DFT results

Calculations on hexagonal Pt2 Si1 Sr1 [P6<sub>2</sub>22] with PET-OMAD-S (machine-learned potential) yield a lowest optical-branch frequency at the BZ center (negative for an imaginary mode) of 37.85 cm⁻¹.
With r²SCAN, we obtain for orthorhombic Au1 Ca1 Sr2 (010) [Pnma] (slab thickness = 20.6 Å) a computed band gap E<sub>g</sub> of 0.0 eV.
With MACE-MPA-0 (machine-learned potential), we obtain for SrHOI [P63mc] a shear modulus (VRH average) of 10.19 GPa, a Hill-averaged Young's modulus of 27.74 GPa, a C<sub>11</sub> of 55.76 GPa, a C<sub>12</sub> of 26.82 GPa, a C<sub>13</sub> of 18.89 GPa and a C<sub>33</sub> of 60.52 GPa.
Calculations on Sb incorporated on the Sn sublattice (Sb<sub>Sn</sub>) (next to 3 S and 3 Se) in monoclinic Pt1 S4 Se4 Sn3 [Pm] (1-in-6 replacement) with r2SCAN+D3(BJ) yield an energy of substitution of 1.2 eV.
With PET-OMat-S (machine-learned potential), we obtain for orthorhombic Nb1 Ni2 Ti1 [Imma] a transverse elastic wave velocity in the polycrystal of 2.787 km s⁻¹ and a Θ<sub>D</sub> (elastic) of 385.4 K.
Calculations on tetragonal Co1 Fe1 Rh2 (100) [I-4m2] (slab thickness = 3.6 Å) with PBEsol yield a γ<sub>surf</sub> of 2.7 J m-2.
Calculations on a neutral interstitial Cu atom (Cu<sub>i</sub>) in trigonal Pt2 S3 Se1 [P3m1] (supercell size: 36 atoms) with rVV10 yield a near-Fermi-level density of states (DOS, window half-width ≈ 0.4 eV) of 0.266 states/eV per atom.
Calculations on Ge2Si3C2 [R3m] with LDA yield a near-Fermi-level density of states (DOS, window half-width ≈ 0.4 eV) of 0.155 states/eV per atom.
With r²SCAN, we obtain for orthorhombic Cu1 Hf6 Zn5 [Immm] a volume of 17 A^3/atom.
With optB86b-vdW, we obtain for a (110) film of ThIrBi (about 7 Å thick) a computed band gap E<sub>g</sub> of 0.0 eV.
Calculations on orthorhombic Co5 Ir1 Ti2 V4 [Imm2] with r²SCAN yield an enthalpy of formation of -0.3 eV per atom.
With vdW-DF3-opt1, we obtain for Br incorporated on the C sublattice (Br<sub>C</sub>) in Ti<sub>2</sub>GaC MAX phase [P6<sub>3</sub>/mmc] (1-in-8 replacement) (remark: doubtful: it includes the strain energy of another functional's geometry) an energy of substitution of 3.3 eV.